First-principles data

PBEsol gives PbCdSeTe (space group No. 160) a lattice parameter a of 4.429 Å and a unit-cell edge length c of 22.82 Å.